DFT results

Crystal; System; Method; Remark; Result
amorphous HfO2 with 6.7 OH per nm²; "(cyclopentadienyl)trimethoxohafnium adsorbed on a full inhibitor layer of (dimethylamino)trimethylsilane (bound by SiMe3(NMe2) + H* → SiC3H9* + C2H7N; 2.5 per nm²), less one molecule per cell,, 1.19 nm² cell"; transition-state theory on r²SCAN+rVV10; "not checked against measurements; one patch of a glass that a learned potential made; with estimated vibrations"; "Arrhenius parameter E_a of molecular desorption at 250 °C 1.58 eV; log10 of the pre-exponential factor for molecular desorption in s⁻¹ at 250 °C 23.2; log10 of the first-order rate constant for molecular desorption in s⁻¹ at 150 °C 4.4; log10 of the first-order rate constant for molecular desorption in s⁻¹ at 250 °C 8.0; log10 of the first-order rate constant for molecular desorption in s⁻¹ at 350 °C 10.5"
clean Ru(0001); "tetrakis(dimethylamido)hafnium adsorbed on a full inhibitor layer of 1,2-ethanedithiol (bound by ethanedithiol → C2H5S2* + ½ H2; 3.2 per nm²), less one molecule per cell,, supercell area of 1.57 nm²"; transition-state theory on rev-vdW-DF2//r²SCAN+rVV10; "not checked against measurements; with estimated vibrations"; "Arrhenius parameter E_a of molecular desorption at 250 °C 0.84 eV; log10 of the first-order rate constant for molecular desorption in s⁻¹ at 150 °C 9.0; log10 of the first-order rate constant for molecular desorption in s⁻¹ at 250 °C 11.0; log10 of the first-order rate constant for molecular desorption in s⁻¹ at 350 °C 12.3"